DFT results

Au7AgIn6Sn2 [Pmm2, orthorhombic], Ga-for-Sn substitution (next to 2 Ag and 5 Au), 1 out of 4
functional: r²SCAN
near-Fermi-level density of states (DOS, window half-width ≈ 0.4 eV): 0.311 states/eV per atom

AlGa3Te10 [Cm]
functional: r²SCAN+rVV10
formation energy: -0.30 eV per atom

gamma-MoC [P-6m2], Ni substituting for Mo, 1 in 18
functional: r²SCAN+rVV10
substitution energy E_sub: 3.29 eV

La2Zr3Zn2 [R3m]
functional: r²SCAN
formation energy: -0.10 eV per atom

Zn2OSe [I-42d], (110) surface, 3.6 Å film
functional: r²SCAN
CBM depth below vacuum: 3.38 eV

CuFe2S3 [Pnma, orthorhombic]
functional: LDA
near-Fermi-level density of states (DOS, window half-width ≈ 0.4 eV): 0.739 states/eV per atom

Hf3Ti2In3 [P63/mcm, hexagonal], (11-20) facet, 8.2 Å thin film
functional: MS1
remark: doubtful: it includes the strain energy of another functional's geometry
E_surf: 1.81 J/m^2

BaMgAu2Ga [I-4m2, tetragonal], (100) facet, 4.4 Å thin film
functional: vdW-DF-C09
remark: doubtful
near-Fermi-level density of states (DOS, window half-width ≈ 0.2 eV): 0.423 states/eV per atom

Hf3Rh2Co [P4/mmm, tetragonal]
functional: HSE
remark: doubtful: it includes the strain energy of another functional's geometry
formation energy: -0.65 eV per atom

La3Te4 [I-43d, cubic], S-for-Te substitution, 1 out of 16
functional: r²SCAN
substitution energy E_sub: -0.65 eV

Nb2WMoSi8 [Cmm2, orthorhombic], neutral Nb vacancy defect (site 1 of 2), supercell size: 36 atoms, reference: pure elements
functional: r²SCAN
defect formation energy: 4.40 eV

GaAlS2Se [Cmc21]
functional: rev-vdW-DF2
formation energy: -0.82 eV per atom

Nb2MnSi2 [P4/mbm, tetragonal]
functional: GGA-PBEsol
remark: not the ground state
formation energy: -0.59 eV per atom

PdNiGe [P4/nmm, tetragonal], Pt-for-Ni substitution, 1 out of 8
functional: vdW-DF
remark: doubtful: it includes the strain energy of another functional's geometry
substitution energy E_sub: -0.03 eV

AgHS [C2/m, monoclinic]
functional: GGA-PBEsol
theoretical largest eigenvalue gap in the neighborhood of the Fermi level: 0.420 eV
theoretical electronic gap between occupied and empty levels: 0.420 eV

LaInZnTe2Se [Pm, monoclinic]
functional: r²SCAN
reciprocal of the direction-averaged inverse hole effective mass: 0.583 mₑ
isotropic shear modulus μ (Hill approximation): 12.93 GPa
aggregate Young's modulus Y (VRH): 31.64 GPa
LaInZnTe3–LaInZnSe3 mixing energy (P21/m endmembers as reference): 11.18 meV atom⁻¹
ν_VRH: 0.223
longitudinal sound velocity v_l (polycrystalline): 2.632 km/s

ZnCd5Se3Te2S [Pm]
functional: HSE
theoretical energy band gap: 1.33 eV

ordered Hg0.6Zn0.4Te [Imm2, orthorhombic], (100) facet, 6.7 Å thin film
functional: HSE
E_surf: 0.20 J/m^2

strontium dithionate [R3, rhombohedral], 2D form, 1 layer thick
functional: r²SCAN+D3(BJ)
CBM depth below vacuum: 1.87 eV

Ta2Ni2GeSi [Pmc21, orthorhombic], Ga-for-Si substitution, 1 out of 4
functional: r²SCAN
cell length a: 3.716 Å
unit-cell edge length b: 7.104 Å
c: 6.233 Å
avg. dopant–NN distance (9 neighbors): 2.547 Å
volumetric strain based on volume per atom: 0.717 %

YInV2O8 [I-4m2, tetragonal], Ti-for-vanadium substitution (site 2 of 2), 1 out of 8
functional: mBEEF
total magnetization of the cell: 0.999 μ_B
max. atomic spin moment m_s: 0.174 μ_B

ordered AlAs0.5Sb0.5 [Cm, monoclinic]
functional: r²SCAN
cell length a: 7.804 Å
unit-cell edge length b: 25.13 Å
c: 3.897 Å

ordered LaP0.5As0.5 [R-3m, rhombohedral]
functional: PET-OMat-S (machine-learned potential)
formation energy: -1.57 eV per atom

Hg7ZnTe8 [Amm2], Al substituting for Hg (site 2 of 4), 1 in 14
functional: HSE
substitution energy E_sub: 0.06 eV